Simulation summary

## RuPt8 in I4/mmm
PET-OMAD-S (machine-learned potential) results
elastic modulus C44: 99.43 GPa
polycrystalline Poisson's ratio ν (Hill average): 0.370
longitudinal acoustic velocity (polycrystalline average): 4.291 km s⁻¹
transverse sound velocity vt of the polycrystalline aggregate: 1.948 km s⁻¹
θD^el: 266.3 K

## tetragonal Al3ScAs4S16 in #82
PET-OMat-S (machine-learned potential) results
remark: doubtful: the cell is unstable against strain in DFT
elastic modulus C44: 13.82 GPa
polycrystalline Poisson's ratio ν (Hill average): 0.266
longitudinal acoustic velocity (polycrystalline average): 3.389 km s⁻¹
transverse sound velocity vt of the polycrystalline aggregate: 1.913 km s⁻¹
θD^el: 213.4 K

## tetragonal VTa8 in #139
PET-OMat-S (machine-learned potential) results
elastic modulus C44: 35.54 GPa
polycrystalline Poisson's ratio ν (Hill average): 0.410
longitudinal acoustic velocity (polycrystalline average): 3.877 km s⁻¹
transverse sound velocity vt of the polycrystalline aggregate: 1.513 km s⁻¹
θD^el: 195.6 K

## LaPd2Ga in P63/mmc
PET-MAD-S 1.6 (machine-learned potential) results
elastic modulus C44: 23.55 GPa
polycrystalline Poisson's ratio ν (Hill average): 0.358
longitudinal acoustic velocity (polycrystalline average): 3.929 km s⁻¹
transverse sound velocity vt of the polycrystalline aggregate: 1.847 km s⁻¹
θD^el: 226.3 K